Relaxed structures from a DFT study of cleavage through a sheet of interstitial H in the (111) plane of Al (Fm-3m); 14.52 H per nm² or 1 per primitive cell of the plane, neutral cell, cut between atomic planes 2.30 Å apart

They can include metastable forms, forms that only their symmetry keeps from distorting, and reference structures, such as a clean host or a free molecule. Many lattices were held, and may come from another functional. Learned potentials proposed many of the starting structures, and made any amorphous part.

A slab (7 Al and 1 H atoms), relaxed in r2SCAN with the first atom held:
8
Lattice="2.82 0 0 1.41 2.4422 0 0 0 26.3" pbc="T T F"
Al 1.41 0.814 13.158
Al 1.41 0.814 6.188
Al 2.82 1.628 8.515
Al 0 0 10.83
Al 2.82 1.628 15.465
Al 0 0 17.799
H 0 0 19.585
Al 0 0 21.309
